Computed values

Formula & Symmetry & Case & Theory & Energy relative to the unstrained cell [meV/atom] & Mean in-plane stress, positive in tension [GPa] \\
\hline
SrGaSiH & P3m1 & +1.2% biaxial strain in the (10-10) plane & PBEsol+D3 & 1.804 & 1.314 \\
Ge2 Hf1 O8 Ti1 & I-4 & -0.8% biaxial strain parallel to (001) & WC & 2.065 & -4.102 \\
Cs1 Te4 Tl1 Y2 & P-6m2 & +1.2% biaxial strain parallel to (0001) & PET-OMat-S (machine-learned potential) & 1.671 & 0.589 \\
Pt1 S6 Sn1 Zr1 & P3m1 & -0.5% biaxial strain parallel to (0001) & PET-MAD-S 1.6+D3(BJ) (machine-learned potential) & 0.592 & -0.902 \\